According to PBEsol + transition-state theory with r2SCAN vibrations, a silicon vacancy (V(Si)) in orthorhombic titanium silicide (TiSi2) in Fddd, no. 70 (lattice parameters ordered a < b < c) (remark: the same calculation in r2SCAN missed its lab check on diffusion in compounds) has a log10 of the defect's own diffusion coefficient in cm²/s at 300 °C (along b) of -6.3.
At the RPBE + transition-state theory with r2SCAN vibrations level, the Si adatom on Pd/Si-terminated Fe2P-type Pd2Si(11-21) (top atoms shifted to the lowest form found in the cut's own cell) (remark: the same calculation in r2SCAN missed its lab check on pure metals' adatoms; the vibrations may not be converged with the k-points; the crystal distorts easily, so it may depend on the cell; may be far off, as the crystal is nearly unstable; the path runs obliquely to this direction) shows a log10 of the defect's own diffusion coefficient in cm²/s at 300 °C (along [11-2]) of -7.1, a log10 of the surface mass-transport diffusivity δD in cm³/s at 100 °C (along [11-2], stoichiometric crystal) of -29.2, a log10 of the surface mass-transport diffusivity δD in cm³/s at 300 °C (along [11-2], stoichiometric crystal) of -22.6 and a log10 of the surface mass-transport diffusivity δD in cm³/s at 400 °C (along [11-2], stoichiometric crystal) of -20.9.
According to RPBE + transition-state theory with r2SCAN vibrations, a silicon interstitial (Si(i)) in orthorhombic nickel silicide (Ni2Si) in Pnma, no. 62 (remark: the same calculation in r2SCAN missed its lab check on diffusion in compounds; its lowest form is Si on Ni's site plus Ni interstitial) has a log10 of the defect's own diffusion coefficient in cm²/s at 300 °C (along c) of -8.0.
According to RPBE + transition-state theory with r2SCAN vibrations, interstitial Si in HfSi in Pnma (remark: the same calculation in r2SCAN missed its lab check on diffusion in compounds) has a log10 of the defect's own diffusion coefficient in cm²/s at 300 °C (along c) of -14.9.
At the r2SCAN + transition-state theory with r2SCAN vibrations level, an yttrium interstitial (Y(i)) in orthorhombic yttrium silicide (YSi) in Cmcm, no. 63 (remark: this method missed its lab check on diffusion in compounds) shows a log10 of the defect's own diffusion coefficient in cm²/s at 300 °C (along b) of -12.9.
At the r2SCAN + transition-state theory with r2SCAN vibrations level, the Si adatom on the mixed Ni/Si-terminated NiSi(010) surface (MnP structure) (non-reconstructed surface) (remark: this method missed its lab check on pure metals' adatoms; its lowest form is Si on Ni's site plus Ni adatom; this ideal face wouldn't be stable in equilibrium) shows a log10 of the defect's own diffusion coefficient in cm²/s at 300 °C (along [100]) of -8.0.
According to RPBE + transition-state theory with r2SCAN vibrations, Zr_Al–V_Al defect complex in orthorhombic intermetallic ZrAl in Cmcm, no. 63 (remark: the same calculation in r2SCAN missed its lab check on diffusion in compounds; a lower path may exist) has a log10 of the defect's own diffusion coefficient in cm²/s at 300 °C (along b) of -20.5.
At the r2SCAN + transition-state theory with r2SCAN vibrations level, Sc on Al's site paired with one Al vacancy in ScAl in Pm-3m (remark: this method missed its lab check on diffusion in compounds; uses lower magnetic states in which it wasn't relaxed) shows a log10 of the defect's own diffusion coefficient in cm²/s at 300 °C of -17.0.